Relaxed structures from a DFT study of SiH2I2 adsorbed on Si-terminated IrSi(011) (axes b < a < c) precovered with 5.1 F per nm²

They can include metastable forms and reference structures, such as a clean host or a free molecule. Learned potentials proposed many of the starting structures, and made any amorphous part.

A slab (F8H2I2Ir48Si49), relaxed in rev-vdW-DF2 with the first 48 atoms held:
109
Lattice="13.176 0 0 -5.5698 11.9409 0 0 0 27.5" pbc="T T F"
Si 6.923 2.416 6
Si -0.296 2.818 6
Si 2.237 5.401 6
Si 8.194 5.803 6
Si -2.449 8.386 6
Si 3.507 8.788 6
Si 6.04 11.371 6
Si -1.179 11.774 6
Ir 0.398 0.6 6.788
Ir 4.62 2.107 6.788
Ir 8.888 3.585 6.788
Ir -0.066 5.092 6.788
Ir 4.201 6.571 6.788
Ir 8.423 8.078 6.788
Ir -0.485 9.556 6.788
Ir 3.737 11.063 6.788
Ir 6.696 0.194 7.05
Ir 10.963 1.672 7.05
Ir 2.009 3.179 7.05
Ir 6.277 4.657 7.05
Ir -2.677 6.164 7.05
Ir 1.59 7.643 7.05
Ir 5.812 9.15 7.05
Ir -3.096 10.628 7.05
Si 2.703 0.961 7.837
Si 8.66 1.364 7.837
Si 11.193 3.947 7.837
Si 3.973 4.349 7.837
Si 6.506 6.932 7.837
Si -0.713 7.334 7.837
Si 1.82 9.917 7.837
Si 7.777 10.319 7.837
Si 12.434 0.724 8.916
Si 5.215 1.126 8.916
Si 7.747 3.709 8.916
Si 0.528 4.111 8.916
Si 3.061 6.694 8.916
Si 9.018 7.096 8.916
Si -1.625 9.68 8.916
Si 4.331 10.082 8.916
Ir 10.131 0.415 9.704
Ir 1.222 1.894 9.704
Ir 5.444 3.401 9.704
Ir 9.712 4.879 9.704
Ir 0.758 6.386 9.704
Ir 5.025 7.864 9.704
Ir -3.929 9.371 9.704
Ir 0.339 10.849 9.704
Ir 7.509 1.503 9.881
Ir -1.373 2.963 9.882
Ir 2.821 4.477 9.884
Ir 7.122 5.949 9.872
Ir -1.868 7.482 9.878
Ir 2.43 8.935 9.878
Ir 6.636 10.467 9.884
Ir -2.262 11.917 9.935
Si 9.504 2.644 10.707
Si -1.194 5.266 10.7
Si 4.821 5.628 10.681
Si 7.314 8.242 10.692
Si 0.12 8.626 10.702
Si 2.616 11.234 10.704
Si 3.532 2.248 10.783
Si -4.529 11.578 10.764
Si 0.118 2.115 11.892
Si 6.071 2.495 11.938
Si 8.626 5.09 11.929
Si 1.386 5.485 11.909
Si 3.923 8.078 11.915
Si -3.291 8.536 11.927
Si -0.768 11.114 11.933
Si 5.212 11.467 11.92
Ir 6.869 0.27 12.505
Ir 10.961 1.86 12.497
Ir 2.161 3.282 12.501
Ir 6.277 4.846 12.462
Ir -2.524 6.277 12.488
Ir 1.579 7.818 12.457
Ir 5.955 9.226 12.46
Ir 8.355 2.849 12.717
Ir -0.537 4.309 12.708
Ir 3.659 5.841 12.679
Ir 7.972 7.3 12.706
Ir -1 8.839 12.732
Ir 3.293 10.279 12.706
Ir -3.066 10.836 12.73
Ir 7.47 11.812 12.739
Ir 4.17 1.384 12.925
Si 9.074 0.634 13.59
Si 1.769 1.142 13.6
Si 4.374 3.714 13.612
Si 10.346 4.012 13.578
Si -0.314 6.596 13.563
Si 5.664 6.98 13.56
Si 8.084 9.572 13.59
Si 1.019 9.939 13.571
H -2.673 10.454 14.511
F 9.215 0.598 15.195
F 1.514 1.327 15.193
F 4.523 3.837 15.216
F 10.25 4.161 15.179
F -0.108 6.524 15.16
F 5.568 7.112 15.161
F 8.196 9.515 15.21
F 1.067 9.946 15.188
I 4.849 0.694 15.686
Si -2.393 10.796 16.03
H -3.566 11.376 16.721
I -1.574 8.83 17.155

A slab (F8H2I2Ir48Si49), relaxed in rev-vdW-DF2 with the first 48 atoms held:
109
Lattice="13.176 0 0 -5.5698 11.9409 0 0 0 27.5" pbc="T T F"
Si 6.923 2.416 6
Si -0.296 2.818 6
Si 2.237 5.401 6
Si 8.194 5.803 6
Si -2.449 8.386 6
Si 3.507 8.788 6
Si 6.04 11.371 6
Si -1.179 11.774 6
Ir 0.398 0.6 6.788
Ir 4.62 2.107 6.788
Ir 8.888 3.585 6.788
Ir -0.066 5.092 6.788
Ir 4.201 6.571 6.788
Ir 8.423 8.078 6.788
Ir -0.485 9.556 6.788
Ir 3.737 11.063 6.788
Ir 6.696 0.194 7.05
Ir 10.963 1.672 7.05
Ir 2.009 3.179 7.05
Ir 6.277 4.657 7.05
Ir -2.677 6.164 7.05
Ir 1.59 7.643 7.05
Ir 5.812 9.15 7.05
Ir -3.096 10.628 7.05
Si 2.703 0.961 7.837
Si 8.66 1.364 7.837
Si 11.193 3.947 7.837
Si 3.973 4.349 7.837
Si 6.506 6.932 7.837
Si -0.713 7.334 7.837
Si 1.82 9.917 7.837
Si 7.777 10.319 7.837
Si 12.434 0.724 8.916
Si 5.215 1.126 8.916
Si 7.747 3.709 8.916
Si 0.528 4.111 8.916
Si 3.061 6.694 8.916
Si 9.018 7.096 8.916
Si -1.625 9.68 8.916
Si 4.331 10.082 8.916
Ir 10.131 0.415 9.704
Ir 1.222 1.894 9.704
Ir 5.444 3.401 9.704
Ir 9.712 4.879 9.704
Ir 0.758 6.386 9.704
Ir 5.025 7.864 9.704
Ir -3.929 9.371 9.704
Ir 0.339 10.849 9.704
Ir 7.506 1.506 9.875
Ir -1.369 2.966 9.879
Ir 2.822 4.487 9.88
Ir 7.121 5.95 9.882
Ir -1.861 7.472 9.888
Ir 2.421 8.929 9.887
Ir 6.627 10.446 9.886
Ir -2.253 11.916 9.876
Si 3.512 2.266 10.701
Si 9.495 2.658 10.694
Si -1.204 5.27 10.717
Si 4.837 5.619 10.7
Si 2.615 11.23 10.682
Si -4.543 11.592 10.688
Si 7.353 8.2 10.775
Si 0.088 8.628 10.77
Si 0.132 2.101 11.913
Si 6.089 2.518 11.932
Si 8.636 5.126 11.933
Si 1.4 5.472 11.896
Si 3.921 8.054 11.888
Si -3.277 8.454 11.939
Si -0.759 11.023 11.936
Si 5.206 11.448 11.906
Ir 6.853 0.27 12.465
Ir 10.954 1.843 12.453
Ir 2.174 3.244 12.484
Ir 6.287 4.856 12.516
Ir 1.592 7.815 12.491
Ir 5.964 9.218 12.478
Ir -3.115 10.804 12.49
Ir -2.488 6.243 12.563
Ir 4.176 1.306 12.71
Ir 8.363 2.862 12.714
Ir -0.513 4.287 12.702
Ir 3.66 5.806 12.688
Ir 3.294 10.26 12.677
Ir 7.464 11.807 12.681
Ir 7.985 7.318 12.908
Ir -0.995 8.813 12.898
Si 9.049 0.624 13.553
Si 1.862 1.015 13.573
Si 4.365 3.606 13.577
Si 10.377 3.956 13.581
Si -0.23 6.554 13.595
Si 5.587 7.021 13.565
Si 8.121 9.648 13.611
Si 1.053 9.987 13.588
F 9.21 0.591 15.154
F 1.763 1.125 15.178
F 4.536 3.586 15.18
F 10.41 3.957 15.2
F 0.065 6.398 15.181
F 5.297 7.176 15.152
F 8.101 9.78 15.225
F 1.091 10.176 15.194
I -1.88 9.195 15.648
I 8.238 6.397 15.712
H -1.838 6.079 16.707
Si -2.824 7.179 16.748
H -3.198 7.635 18.112

A slab (F8H2I2Ir48Si49), relaxed in rev-vdW-DF2 with the first 48 atoms held:
109
Lattice="13.176 0 0 -5.5698 11.9409 0 0 0 27.5" pbc="T T F"
Si 6.923 2.416 6
Si -0.296 2.818 6
Si 2.237 5.401 6
Si 8.194 5.803 6
Si -2.449 8.386 6
Si 3.507 8.788 6
Si 6.04 11.371 6
Si -1.179 11.774 6
Ir 0.398 0.6 6.788
Ir 4.62 2.107 6.788
Ir 8.888 3.585 6.788
Ir -0.066 5.092 6.788
Ir 4.201 6.571 6.788
Ir 8.423 8.078 6.788
Ir -0.485 9.556 6.788
Ir 3.737 11.063 6.788
Ir 6.696 0.194 7.05
Ir 10.963 1.672 7.05
Ir 2.009 3.179 7.05
Ir 6.277 4.657 7.05
Ir -2.677 6.164 7.05
Ir 1.59 7.643 7.05
Ir 5.812 9.15 7.05
Ir -3.096 10.628 7.05
Si 2.703 0.961 7.837
Si 8.66 1.364 7.837
Si 11.193 3.947 7.837
Si 3.973 4.349 7.837
Si 6.506 6.932 7.837
Si -0.713 7.334 7.837
Si 1.82 9.917 7.837
Si 7.777 10.319 7.837
Si 12.434 0.724 8.916
Si 5.215 1.126 8.916
Si 7.747 3.709 8.916
Si 0.528 4.111 8.916
Si 3.061 6.694 8.916
Si 9.018 7.096 8.916
Si -1.625 9.68 8.916
Si 4.331 10.082 8.916
Ir 10.131 0.415 9.704
Ir 1.222 1.894 9.704
Ir 5.444 3.401 9.704
Ir 9.712 4.879 9.704
Ir 0.758 6.386 9.704
Ir 5.025 7.864 9.704
Ir -3.929 9.371 9.704
Ir 0.339 10.849 9.704
Ir 7.507 1.507 9.876
Ir -1.369 2.967 9.879
Ir 2.823 4.488 9.88
Ir 7.121 5.95 9.883
Ir -1.86 7.473 9.888
Ir 2.421 8.929 9.887
Ir 6.628 10.447 9.886
Ir -2.253 11.916 9.877
Si 3.512 2.267 10.702
Si 9.495 2.658 10.696
Si -1.203 5.27 10.717
Si 4.838 5.62 10.701
Si 2.616 11.23 10.683
Si -4.543 11.593 10.69
Si 7.353 8.201 10.774
Si 0.088 8.629 10.772
Si 0.135 2.107 11.915
Si 6.092 2.523 11.934
Si 8.637 5.131 11.932
Si 1.403 5.477 11.898
Si 3.923 8.058 11.889
Si -3.274 8.46 11.939
Si -0.756 11.028 11.937
Si 5.208 11.453 11.907
Ir 6.856 0.275 12.467
Ir 10.957 1.848 12.457
Ir 2.177 3.249 12.486
Ir 6.29 4.862 12.521
Ir 1.595 7.82 12.495
Ir 5.965 9.222 12.477
Ir -3.112 10.81 12.494
Ir -2.486 6.248 12.562
Ir 4.179 1.311 12.712
Ir 8.367 2.868 12.718
Ir -0.51 4.293 12.704
Ir 3.663 5.81 12.69
Ir 3.297 10.265 12.679
Ir 7.467 11.813 12.683
Ir 7.987 7.325 12.908
Ir -0.992 8.818 12.9
Si 9.052 0.629 13.555
Si 1.864 1.021 13.575
Si 4.369 3.61 13.579
Si 10.38 3.962 13.584
Si -0.228 6.559 13.598
Si 5.59 7.027 13.567
Si 8.123 9.654 13.612
Si 1.055 9.992 13.59
F 9.212 0.595 15.156
F 1.766 1.131 15.18
F 4.538 3.59 15.182
F 10.417 3.963 15.202
F 0.054 6.399 15.186
F 5.302 7.182 15.153
F 8.1 9.784 15.226
F 1.092 10.181 15.196
I 8.245 6.397 15.713
I -1.882 9.201 15.655
H -1.836 6.094 16.735
Si -2.828 7.189 16.764
H -3.207 7.649 18.124

A slab (F8H2I2Ir48Si49), relaxed in rev-vdW-DF2 with the first 48 atoms held:
109
Lattice="13.176 0 0 -5.5698 11.9409 0 0 0 27.5" pbc="T T F"
Si 6.923 2.416 6
Si -0.296 2.818 6
Si 2.237 5.401 6
Si 8.194 5.803 6
Si -2.449 8.386 6
Si 3.507 8.788 6
Si 6.04 11.371 6
Si -1.179 11.774 6
Ir 0.398 0.6 6.788
Ir 4.62 2.107 6.788
Ir 8.888 3.585 6.788
Ir -0.066 5.092 6.788
Ir 4.201 6.571 6.788
Ir 8.423 8.078 6.788
Ir -0.485 9.556 6.788
Ir 3.737 11.063 6.788
Ir 6.696 0.194 7.05
Ir 10.963 1.672 7.05
Ir 2.009 3.179 7.05
Ir 6.277 4.657 7.05
Ir -2.677 6.164 7.05
Ir 1.59 7.643 7.05
Ir 5.812 9.15 7.05
Ir -3.096 10.628 7.05
Si 2.703 0.961 7.837
Si 8.66 1.364 7.837
Si 11.193 3.947 7.837
Si 3.973 4.349 7.837
Si 6.506 6.932 7.837
Si -0.713 7.334 7.837
Si 1.82 9.917 7.837
Si 7.777 10.319 7.837
Si 12.434 0.724 8.916
Si 5.215 1.126 8.916
Si 7.747 3.709 8.916
Si 0.528 4.111 8.916
Si 3.061 6.694 8.916
Si 9.018 7.096 8.916
Si -1.625 9.68 8.916
Si 4.331 10.082 8.916
Ir 10.131 0.415 9.704
Ir 1.222 1.894 9.704
Ir 5.444 3.401 9.704
Ir 9.712 4.879 9.704
Ir 0.758 6.386 9.704
Ir 5.025 7.864 9.704
Ir -3.929 9.371 9.704
Ir 0.339 10.849 9.704
Ir 7.512 1.505 9.876
Ir -1.372 2.965 9.892
Ir 2.821 4.491 9.873
Ir 7.116 5.947 9.88
Ir -1.864 7.467 9.882
Ir 2.434 8.931 9.879
Ir 6.626 10.458 9.883
Ir -2.266 11.912 9.886
Si 3.498 2.278 10.674
Si 9.518 2.638 10.714
Si -1.167 5.243 10.743
Si 4.811 5.634 10.703
Si 7.297 8.248 10.713
Si 0.136 8.608 10.7
Si 2.636 11.22 10.69
Si -4.604 11.614 10.768
Si 0.122 2.104 11.919
Si 6.097 2.51 11.909
Si 8.604 5.1 11.904
Si 1.385 5.467 11.939
Si 3.948 8.073 11.932
Si -3.297 8.462 11.915
Si -0.763 11.029 11.912
Si 5.238 11.476 11.934
Ir 6.845 0.256 12.442
Ir 10.938 1.867 12.538
Ir 2.184 3.243 12.475
Ir 6.268 4.844 12.487
Ir -2.521 6.244 12.497
Ir 1.591 7.811 12.483
Ir 5.982 9.252 12.523
Ir -3.102 10.794 12.483
Ir 4.196 1.303 12.655
Ir 8.344 2.85 12.704
Ir 3.668 5.831 12.718
Ir 7.956 7.29 12.723
Ir -1.022 8.8 12.708
Ir 3.294 10.278 12.708
Ir -0.53 4.291 12.816
Ir 7.513 11.852 12.898
Si 8.982 0.626 13.573
Si 1.975 1.017 13.576
Si 4.372 3.603 13.566
Si 10.282 4.054 13.572
Si -0.315 6.614 13.599
Si 5.659 6.979 13.592
Si 8.204 9.571 13.611
Si 0.984 9.955 13.563
H -0.227 3.61 14.738
F 8.98 0.624 15.187
F 2.136 1.082 15.185
F 4.556 3.541 15.164
F 10.092 4.198 15.174
F -0.16 6.59 15.207
F 5.562 7.12 15.193
F 8.399 9.459 15.209
F 0.896 10.101 15.163
I 12.203 0.547 15.651
Si -0.378 2.972 16.14
H -1.566 3.439 16.886
I 1.615 3.378 17.443

A slab (F8H2I2Ir48Si49), relaxed in rev-vdW-DF2 with the first 48 atoms held:
109
Lattice="13.176 0 0 -5.5698 11.9409 0 0 0 27.5" pbc="T T F"
Si 6.923 2.416 6
Si -0.296 2.818 6
Si 2.237 5.401 6
Si 8.194 5.803 6
Si -2.449 8.386 6
Si 3.507 8.788 6
Si 6.04 11.371 6
Si -1.179 11.774 6
Ir 0.398 0.6 6.788
Ir 4.62 2.107 6.788
Ir 8.888 3.585 6.788
Ir -0.066 5.092 6.788
Ir 4.201 6.571 6.788
Ir 8.423 8.078 6.788
Ir -0.485 9.556 6.788
Ir 3.737 11.063 6.788
Ir 6.696 0.194 7.05
Ir 10.963 1.672 7.05
Ir 2.009 3.179 7.05
Ir 6.277 4.657 7.05
Ir -2.677 6.164 7.05
Ir 1.59 7.643 7.05
Ir 5.812 9.15 7.05
Ir -3.096 10.628 7.05
Si 2.703 0.961 7.837
Si 8.66 1.364 7.837
Si 11.193 3.947 7.837
Si 3.973 4.349 7.837
Si 6.506 6.932 7.837
Si -0.713 7.334 7.837
Si 1.82 9.917 7.837
Si 7.777 10.319 7.837
Si 12.434 0.724 8.916
Si 5.215 1.126 8.916
Si 7.747 3.709 8.916
Si 0.528 4.111 8.916
Si 3.061 6.694 8.916
Si 9.018 7.096 8.916
Si -1.625 9.68 8.916
Si 4.331 10.082 8.916
Ir 10.131 0.415 9.704
Ir 1.222 1.894 9.704
Ir 5.444 3.401 9.704
Ir 9.712 4.879 9.704
Ir 0.758 6.386 9.704
Ir 5.025 7.864 9.704
Ir -3.929 9.371 9.704
Ir 0.339 10.849 9.704
Ir 7.507 1.501 9.889
Ir -1.37 2.963 9.88
Ir 2.82 4.473 9.889
Ir 7.121 5.947 9.874
Ir -1.867 7.472 9.879
Ir 2.432 8.938 9.878
Ir 6.625 10.458 9.879
Ir -2.254 11.922 9.886
Si 9.51 2.643 10.703
Si -1.184 5.255 10.706
Si 4.823 5.625 10.68
Si 7.314 8.238 10.697
Si 0.122 8.623 10.694
Si 2.615 11.233 10.716
Si -4.544 11.594 10.709
Si 3.535 2.234 10.778
Si 0.131 2.094 11.916
Si 6.067 2.479 11.935
Si 8.623 5.078 11.93
Si 1.392 5.461 11.916
Si 3.937 8.074 11.918
Si -3.284 8.486 11.928
Si -0.757 11.088 11.927
Si 5.215 11.455 11.921
Ir 1.585 7.8 12.443
Ir 6.871 0.256 12.53
Ir 10.964 1.85 12.489
Ir 2.168 3.25 12.508
Ir 6.273 4.828 12.464
Ir -2.519 6.247 12.486
Ir 5.977 9.221 12.481
Ir -3.094 10.822 12.519
Ir 8.354 2.835 12.708
Ir -0.526 4.295 12.721
Ir 3.663 5.832 12.677
Ir 7.974 7.283 12.71
Ir -1.008 8.827 12.718
Ir 3.302 10.27 12.714
Ir 7.477 11.789 12.713
Ir 4.169 1.338 12.916
Si 9.087 0.627 13.592
Si 1.811 1.043 13.615
Si 4.364 3.689 13.601
Si 10.345 3.993 13.581
Si -0.319 6.595 13.572
Si 5.667 6.97 13.564
Si 8.164 9.573 13.577
Si 1.02 9.908 13.555
F 9.233 0.596 15.196
F 1.563 1.19 15.204
F 4.52 3.807 15.205
F 10.244 4.133 15.18
F -0.169 6.602 15.177
F 5.565 7.096 15.164
F 8.331 9.527 15.181
F 1.043 9.889 15.178
H -1.862 9.648 15.399
I 4.935 0.725 15.637
Si -1.496 10.474 16.588
H -0.367 9.954 17.392
I -3.389 10.933 18.031

A slab (F8H2I2Ir48Si49), relaxed in rev-vdW-DF2 with the first 48 atoms held:
109
Lattice="13.176 0 0 -5.5698 11.9409 0 0 0 27.5" pbc="T T F"
Si 6.923 2.416 6
Si -0.296 2.818 6
Si 2.237 5.401 6
Si 8.194 5.803 6
Si -2.449 8.386 6
Si 3.507 8.788 6
Si 6.04 11.371 6
Si -1.179 11.774 6
Ir 0.398 0.6 6.788
Ir 4.62 2.107 6.788
Ir 8.888 3.585 6.788
Ir -0.066 5.092 6.788
Ir 4.201 6.571 6.788
Ir 8.423 8.078 6.788
Ir -0.485 9.556 6.788
Ir 3.737 11.063 6.788
Ir 6.696 0.194 7.05
Ir 10.963 1.672 7.05
Ir 2.009 3.179 7.05
Ir 6.277 4.657 7.05
Ir -2.677 6.164 7.05
Ir 1.59 7.643 7.05
Ir 5.812 9.15 7.05
Ir -3.096 10.628 7.05
Si 2.703 0.961 7.837
Si 8.66 1.364 7.837
Si 11.193 3.947 7.837
Si 3.973 4.349 7.837
Si 6.506 6.932 7.837
Si -0.713 7.334 7.837
Si 1.82 9.917 7.837
Si 7.777 10.319 7.837
Si 12.434 0.724 8.916
Si 5.215 1.126 8.916
Si 7.747 3.709 8.916
Si 0.528 4.111 8.916
Si 3.061 6.694 8.916
Si 9.018 7.096 8.916
Si -1.625 9.68 8.916
Si 4.331 10.082 8.916
Ir 10.131 0.415 9.704
Ir 1.222 1.894 9.704
Ir 5.444 3.401 9.704
Ir 9.712 4.879 9.704
Ir 0.758 6.386 9.704
Ir 5.025 7.864 9.704
Ir -3.929 9.371 9.704
Ir 0.339 10.849 9.704
Ir 7.507 1.502 9.888
Ir -1.37 2.962 9.879
Ir 2.82 4.474 9.889
Ir 7.121 5.946 9.874
Ir -1.866 7.472 9.879
Ir 2.43 8.937 9.88
Ir 6.626 10.458 9.879
Ir -2.253 11.925 9.89
Si 9.51 2.643 10.702
Si -1.185 5.256 10.706
Si 4.822 5.625 10.681
Si 7.316 8.238 10.694
Si 0.115 8.623 10.706
Si 2.615 11.232 10.711
Si -4.542 11.592 10.711
Si 3.534 2.238 10.775
Si 0.129 2.093 11.914
Si 6.065 2.474 11.935
Si 8.625 5.076 11.93
Si 1.391 5.459 11.915
Si 3.935 8.067 11.916
Si -3.278 8.488 11.928
Si -0.759 11.081 11.923
Si 5.216 11.455 11.918
Ir 1.585 7.797 12.448
Ir 6.872 0.252 12.524
Ir 10.963 1.849 12.489
Ir 2.167 3.248 12.507
Ir 6.273 4.823 12.462
Ir -2.517 6.248 12.489
Ir 5.975 9.217 12.475
Ir -3.098 10.822 12.529
Ir 8.352 2.833 12.706
Ir -0.528 4.293 12.72
Ir 3.663 5.827 12.68
Ir 7.975 7.28 12.704
Ir -1.002 8.832 12.747
Ir 3.306 10.266 12.705
Ir 7.474 11.789 12.714
Ir 4.165 1.33 12.914
Si 9.085 0.624 13.589
Si 1.804 1.049 13.614
Si 4.365 3.681 13.602
Si 10.344 3.991 13.581
Si -0.316 6.589 13.578
Si 5.669 6.966 13.561
Si 8.156 9.569 13.573
Si 1.041 9.907 13.565
H -1.635 9.503 15.067
F 9.23 0.59 15.192
F 1.555 1.189 15.206
F 4.53 3.783 15.206
F 10.242 4.131 15.18
F -0.159 6.58 15.182
F 5.57 7.093 15.161
F 8.303 9.512 15.181
F 1.099 9.886 15.184
I 4.907 0.648 15.595
Si -1.792 10.416 16.255
H -3.189 10.814 16.537
I -0.707 9.536 18.233

A slab (F8Ir48Si48), relaxed in rev-vdW-DF2 with the first 48 atoms held:
104
Lattice="13.176 0 0 -5.5698 11.9409 0 0 0 27.5" pbc="T T F"
Si 6.923 2.416 6
Si -0.296 2.818 6
Si 2.237 5.401 6
Si 8.194 5.803 6
Si -2.449 8.386 6
Si 3.507 8.788 6
Si 6.04 11.371 6
Si -1.179 11.774 6
Ir 0.398 0.6 6.788
Ir 4.62 2.107 6.788
Ir 8.888 3.585 6.788
Ir -0.066 5.092 6.788
Ir 4.201 6.571 6.788
Ir 8.423 8.078 6.788
Ir -0.485 9.556 6.788
Ir 3.737 11.063 6.788
Ir 6.696 0.194 7.05
Ir 10.963 1.672 7.05
Ir 2.009 3.179 7.05
Ir 6.277 4.657 7.05
Ir -2.677 6.164 7.05
Ir 1.59 7.643 7.05
Ir 5.812 9.15 7.05
Ir -3.096 10.628 7.05
Si 2.703 0.961 7.837
Si 8.66 1.364 7.837
Si 11.193 3.947 7.837
Si 3.973 4.349 7.837
Si 6.506 6.932 7.837
Si -0.713 7.334 7.837
Si 1.82 9.917 7.837
Si 7.777 10.319 7.837
Si 12.434 0.724 8.916
Si 5.215 1.126 8.916
Si 7.747 3.709 8.916
Si 0.528 4.111 8.916
Si 3.061 6.694 8.916
Si 9.018 7.096 8.916
Si -1.625 9.68 8.916
Si 4.331 10.082 8.916
Ir 10.131 0.415 9.704
Ir 1.222 1.894 9.704
Ir 5.444 3.401 9.704
Ir 9.712 4.879 9.704
Ir 0.758 6.386 9.704
Ir 5.025 7.864 9.704
Ir -3.929 9.371 9.704
Ir 0.339 10.849 9.704
Ir 7.506 1.5 9.879
Ir -1.372 2.959 9.879
Ir 2.82 4.485 9.879
Ir 7.118 5.944 9.879
Ir -1.867 7.471 9.879
Ir 2.431 8.929 9.879
Ir 6.623 10.456 9.879
Ir -2.255 11.914 9.879
Si 3.505 2.267 10.701
Si 9.504 2.642 10.701
Si -1.181 5.252 10.701
Si 4.817 5.628 10.701
Si 7.308 8.237 10.701
Si 0.131 8.613 10.701
Si 2.622 11.222 10.701
Si -4.556 11.598 10.701
Si 0.126 2.087 11.931
Si 6.082 2.489 11.931
Si 8.616 5.072 11.931
Si 1.396 5.474 11.931
Si 3.929 8.057 11.931
Si -3.291 8.46 11.931
Si -0.757 11.043 11.931
Si 5.199 11.445 11.931
Ir 6.85 0.259 12.481
Ir 10.956 1.839 12.481
Ir 2.163 3.244 12.481
Ir 6.27 4.824 12.481
Ir -2.523 6.229 12.48
Ir 1.583 7.809 12.481
Ir 5.966 9.214 12.481
Ir -3.103 10.795 12.481
Ir 4.159 1.306 12.713
Ir 8.357 2.829 12.713
Ir -0.527 4.292 12.713
Ir 3.671 5.814 12.713
Ir 7.962 7.277 12.713
Ir -1.016 8.799 12.712
Ir 3.276 10.262 12.713
Ir 7.473 11.785 12.713
Si 9.049 0.613 13.586
Si 1.858 0.997 13.586
Si 4.363 3.598 13.586
Si 10.348 3.983 13.586
Si -0.324 6.584 13.586
Si 5.662 6.968 13.586
Si 8.166 9.568 13.586
Si 0.974 9.952 13.586
F 9.212 0.587 15.183
F 1.765 1.134 15.182
F 4.526 3.572 15.182
F 10.255 4.119 15.182
F -0.161 6.558 15.182
F 5.569 7.104 15.182
F 8.328 9.542 15.182
F 0.881 10.089 15.182
